Computed values

alpha-quartz O₂Si (P3₂21), complex formed by a substitutional Ga impurity at the Si site and a substitutional N impurity at the O site, charge +1, spin 1/2, about C1 symmetry, nucleus: O with 1 N at 1.33 Å and 1 Si at 1.73 Å, 1.33 Å from the atom with the most spin | DD-PBE0 on HSE06 geometries | a_iso(¹⁷O) -42.0 MHz | ¹⁷O anisotropic hfi parameter (A∥ − a)/2 -47.9 MHz | electric quadrupole interaction constant eQV_zz/h of O-17 -13.5 MHz | Voronoi spin population of the atom 0.251 electrons
α-Al2O3 (R-3c), C on Al's site, charge +3, spin 1, about C1 symmetry, nucleus: O with 4 Al at 1.88 to 2.05 Å, 2.41 Å from the atom with the most spin | r²SCAN on HSE06 geometries (remark: in a test radical the isotropic part was over 25% off the all-electron value) | a_iso(¹⁷O) -19.1 MHz | ¹⁷O anisotropic hfi parameter (A∥ − a)/2 -18.3 MHz
monoclinic HfO₂, complex formed by a substitutional In impurity at the Hf site and an O vacancy defect, charge -2, spin 1/2, on the O site with 3 Hf at a mean 2.08 Å, about C1 symmetry, nucleus: O with 3 Hf at 2.04 to 2.14 Å, 3.78 Å from the atom with the most spin | PBEsol on HSE06 geometries | a_iso(¹⁷O) -8.64 MHz | ¹⁷O anisotropic hfi parameter (A∥ − a)/2 -0.99 MHz | electric quadrupole interaction constant eQV_zz/h of O-17 1.00 MHz | Voronoi spin population of the atom 0.016 electrons
GaInO₄Zn (P2/m), complex formed by a substitutional Al impurity at the Ga site and F at an interstitial site, Ga and Zn ordered in rows, charge 0, spin 1/2, about C1 symmetry, nucleus: O with 1 Ga at 1.87 Å and 2 Zn at 1.99 to 2.01 Å, 2.34 Å from the atom with the most spin | PBEsol on HSE06 geometries | a_iso(¹⁷O) -35.1 MHz | ¹⁷O anisotropic hfi parameter (A∥ − a)/2 -38.4 MHz | electric quadrupole interaction constant eQV_zz/h of O-17 3.71 MHz | Voronoi spin population of the atom 0.240 electrons
HfO₄Zr (Pc), Zr vacancy defect, polar orthorhombic phase, Hf and Zr in alternate (001) planes, charge -1, spin 1/2, about C1 symmetry, nucleus: O with 1 O at 1.32 Å and 1 Hf at 2.39 Å, part of the defect and with the most spin | r²SCAN on HSE06 geometries (remark: the state is in doubt; in a test radical the isotropic part was over 25% off the all-electron value) | a_iso(¹⁷O) -82.1 MHz | ¹⁷O anisotropic hfi parameter (A∥ − a)/2 -100 MHz
OZn, oxygen–zinc divacancy, charge +1, spin 1/2, about C1 symmetry, nucleus: O with 3 Zn at 1.89 to 1.90 Å, 3.5 Å from the atom with the most spin | HSE06 | a_iso(¹⁷O) -3.49 MHz | ¹⁷O anisotropic hfi parameter (A∥ − a)/2 -3.48 MHz | electric quadrupole interaction constant eQV_zz/h of O-17 3.22 MHz | EFG asymmetry parameter η 0.05 | Voronoi spin population of the atom 0.019 electrons | Ns↑ − Ns↓ in the atom's PAW sphere 0.001 electrons
beta-Ga2O3 (C2/m), vacancy of O, charge +1, spin 1/2, on the O site with 3 Ga at a mean 1.91 Å, about Cs symmetry, nucleus: O with 3 Ga at 1.83 to 1.96 Å, 3.23 Å from the atom with the most spin, mean of 2 alike | DD-PBE0 on HSE06 geometries (remark: this charge is never the stable one) | a_iso(¹⁷O) -12.3 MHz | ¹⁷O anisotropic hfi parameter (A∥ − a)/2 -1.90 MHz | electric quadrupole interaction constant eQV_zz/h of O-17 4.82 MHz | Voronoi spin population of the atom 0.022 electrons
rutile TiO2 (P42/mnm), interstitial H next to interstitial H, charge +1, spin 1/2, about C1 symmetry, nucleus: O with 3 Ti at 1.87 to 2.03 Å, 2.03 Å from the atom with the most spin | r²SCAN on HSE06 geometries (remark: this charge is never the stable one; in a test radical the isotropic part was over 25% off the all-electron value) | a_iso(¹⁷O) 3.74 MHz | ¹⁷O anisotropic hfi parameter (A∥ − a)/2 -2.04 MHz
zircon-type HfO₄Si, Si vacancy defect, charge -1, spin 1/2, about C1 symmetry, nucleus: O with 1 Si at 1.63 Å and 2 Hf at 2.14 to 2.22 Å, 2.65 Å from the atom with the most spin | r²SCAN on HSE06 geometries (remark: in a test radical the isotropic part was over 25% off the all-electron value) | a_iso(¹⁷O) -8.59 MHz | ¹⁷O anisotropic hfi parameter (A∥ − a)/2 -3.85 MHz
monoclinic ZrO2 (P21/c), As on Zr's site, charge 0, spin 1/2, about C1 symmetry, nucleus: O with 3 Zr at 2.09 to 2.21 Å, 2.51 Å from the atom with the most spin | PBEsol on HSE06 geometries (remark: this charge is never the stable one) | a_iso(¹⁷O) -14.9 MHz | ¹⁷O anisotropic hfi parameter (A∥ − a)/2 -6.37 MHz | electric quadrupole interaction constant eQV_zz/h of O-17 -1.61 MHz | Voronoi spin population of the atom 0.046 electrons
bixbyite In₂O₃, complex formed by the O self-interstitial and the O self-interstitial, charge +1, spin 1/2, about C1 symmetry, nucleus: O with 1 O at 1.46 Å and 2 In at 2.08 to 2.24 Å, part of the defect, 2.64 Å from the atom with the most spin | PBEsol on HSE06 geometries | a_iso(¹⁷O) -2.44 MHz | ¹⁷O anisotropic hfi parameter (A∥ − a)/2 -14.4 MHz | electric quadrupole interaction constant eQV_zz/h of O-17 -18.3 MHz | Voronoi spin population of the atom 0.083 electrons
sinoite (N₂OSi₂), H at an interstitial site, charge 0, spin 1/2, about Cs symmetry, nucleus: O with 2 Si at 1.62 to 1.63 Å, 2.81 Å from the atom with the most spin | HSE06 (remark: this charge is never the stable one) | a_iso(¹⁷O) -0.38 MHz | ¹⁷O anisotropic hfi parameter (A∥ − a)/2 -1.07 MHz | electric quadrupole interaction constant eQV_zz/h of O-17 -5.41 MHz | EFG asymmetry parameter η 0.09 | Voronoi spin population of the atom 0.005 electrons | Np↑ − Np↓ in the atom's PAW sphere 0.003 electrons